Computed values

## Sr2SiO4 in No. 11, at 4 GPa
DFT (r2SCAN) results
remark: without LO-TO splitting
top zone-centre optical mode: 950 1/cm

## YGaAl2N4 in No. 25, +3.6% uniaxial strain along [010]
r2SCAN+D3(BJ)-ATM results
remark: without LO-TO splitting
top zone-centre optical mode: 733 1/cm

## half-Heusler HfRhSb
DFT (r2SCAN) results
remark: without LO-TO splitting
top zone-centre optical mode: 202 1/cm

## Zr3N2 in No. 166, at 4.5 GPa
hybrid DFT (HSE06) results
remark: without LO-TO splitting
top zone-centre optical mode: 519 1/cm